First-principles data

r2SCAN+rVV10 run on SiO2(101) (α-cristobalite, 4.9 single silanols/nm²), band of the Si-O stretch of OH bonded to Si (mixed with the motion of the slab's own bonds; the higher in wavenumber of 2 such; one mode per cell) at the reacting site after the step O-HfI3* + H2S → O-HfI2(SH)* + HI (earlier: HfI4 binds at O-H and loses I as HI), simulation cell of 1.6 nm² (remark: not checked against measurements; the product may have lower forms) finished: IR band intensity per simulation cell (electric field along the surface normal) = 2.9 km/mol
DFT (PBEsol) run on clean, 2×1-reconstructed (001) face of silicon, band of the rock of BH2 bonded to Si and Sn (one mode per cell) at the reacting site after the step BH3(g) → BH2* + H* (at the two atoms of one dimer (bare Si and bare Sn)), simulation cell of 2.4 nm² (remark: not checked against measurements; the product may have lower forms) finished: IR band intensity per simulation cell (electric field along the surface normal) = 0.0 km/mol
rev-vdW-DF2 run on amorphous InGaZnO4 with 6.9 OH per nm², band of the Si-H stretch of SiH2 bonded to two O (the lower in wavenumber of 2 such; one mode per cell) at the reacting site after the step O-H* + O-SiH2(NEt2)* → (O)2SiH2* + HNEt2 (earlier: SiH2(NEt2)2 binds at O-H and loses NEt2 as HNEt2), 1.2 nm² cell (remark: not checked against measurements; one small patch, and a learned potential made the glass; the product may have lower forms) finished: IR band intensity per simulation cell (electric field along the surface normal) = 12 km/mol
r2SCAN+rVV10 run on bare Ir(111) surface, band of the rock of CH3 bonded to Si (the 3rd highest in wavenumber of 3 such; one mode per cell) at the reacting site after the step SiMe3* → SiMe2* + Me* (earlier: SiMe3(NMe2) dissociates at its bond to NMe2), simulation cell of 1.0 nm² (remark: not checked against measurements; the product may have lower forms) finished: IR band intensity per simulation cell (electric field along the surface normal) = 0.0 km/mol
rev-vdW-DF2 run on Ru(0001), with a quarter layer of O in hcp hollows (2×2), band of the umbrella of CH3 bonded to Al and Ru (one mode per cell) at the reacting site after the step AlMe3 → AlMe2* + Me*, 1.0 nm² cell (remark: not checked against measurements; the product may have lower forms) finished: IR band intensity per simulation cell (electric field along the surface normal) = 0.7 km/mol
rev-vdW-DF2 run on bare Mo(110) surface, band of the bend of CH bonded to two C and two Mo (mixed with the C-C stretch of CH bonded to two C and two Mo; the 6th highest in wavenumber of 7 such; 4 modes per cell) at the reacting site before the step C5H5* → C5H4* + H* (earlier: Cp is adsorbed alone), simulation cell of 1.1 nm² (remark: not checked against measurements) finished: IR band intensity per simulation cell (electric field along the surface normal) = 1.4 km/mol
DFT (PBEsol) run on clean, 2×1-reconstructed (001) face of germanium, band of the antisymmetric deformation of GeH3 bonded to Ge (2 modes per cell) at the reacting site after the step GeH4(g) → GeH3* + H* (at the two atoms of one dimer (bare Ge and bare Ge)), simulation cell of 2.6 nm² (remark: not checked against measurements; the product may have lower forms) finished: IR band intensity per simulation cell (electric field along the surface normal) = 2.0 km/mol
DFT (PBEsol) run on clean Si0.5Ge0.5(001) with the 2×1 reconstruction, band of the bend of SiH bonded to two Ge and Si (mixed with the twist of SiH2 bonded to C and Si; 3 modes per cell) at the reacting site after the step SiH3CH3(g) → SiH2CH3* + H* (at the two atoms of one dimer (bare Si and bare Si)), simulation cell of 2.5 nm² (remark: not checked against measurements; the product may have lower forms) finished: IR band intensity per simulation cell (electric field along the surface normal) = 0.2 km/mol
DFT (PBEsol) run on hydroxylated m-HfO2(001) (7.6 μ-OH per nm²), band of the Hf-O stretch of OH bonded to three Hf (mixed with the symmetric Hf-O stretch of OH bonded to two Hf; the higher in wavenumber of 2 such; one mode per cell) at the reacting site before the step O-H* + O-HfCl3* → (O)2HfCl2* + HCl (earlier: HfCl4 binds at O-H and loses Cl as HCl; one surface proton had also moved), simulation cell of 1.1 nm² (remark: not checked against measurements; less sure, as it couples to atoms that were held) finished: IR band intensity per simulation cell (electric field along the surface normal) = 0.0 km/mol
r2SCAN+rVV10 run on β-Si3N4(0001) with 6.0 NH2 and 6.0 NH per nm², band of the rock of CH3 bonded to N (the 2nd highest in wavenumber of 3 such; one mode per cell) at the reacting site after the step N-Hf(NH2)(NMe2)2* + NH3 → N-Hf(NH2)2(NMe2)* + HNMe2 (earlier: Hf(NMe2)4 binds at N-H and loses NMe2 as HNMe2, then NH3 replaces the grafted group's NMe2 with NH2, releasing HNMe2), 1.5 nm² cell (remark: not checked against measurements; the product may have lower forms) finished: IR band intensity per simulation cell (electric field along the surface normal) = 2.0 km/mol
r2SCAN+rVV10 run on hydroxylated alpha-Al2O3 (0001) carrying 15.3 × 10¹⁴ bridging OH/cm², band of the bend of OH bonded to three Al (the lower in wavenumber of 2 such; one mode per cell) at the reacting site after the step O-SiMe3* + Al2Me6 → O-Al2Me5* + SiMe4 (earlier: SiMe3(NMe2) binds at O-H and loses NMe2 as HNMe2), simulation cell of 1.4 nm² (remark: not checked against measurements; the product may have lower forms; less sure, as it couples to atoms that were held) finished: IR band intensity per simulation cell (electric field along the surface normal) = 43 km/mol
DFT (PBEsol) run on ZrO2(-111) (monoclinic, clean surface), band of the Mo-Cl stretch of Cl bonded to Mo (one mode per cell) at the reacting site after the step MoO2Cl2 → MoO2Cl* + Cl*, simulation cell of 1.3 nm² (remark: not checked against measurements; the product may have lower forms; rough, from few k-points) finished: IR intensity per cell summed over both in-plane directions = 2.3 km/mol
DFT (PBEsol) run on bare Cu(110) surface, band of the rock of CH3 bonded to N (the 2nd highest in wavenumber of 4 such; one mode per cell) at the reacting site after the step SiMe3(NMe2) → SiMe3* + NMe2*, simulation cell of 1.1 nm² (remark: not checked against measurements; the product may have lower forms) finished: IR band intensity per simulation cell (electric field along the surface normal) = 0.0 km/mol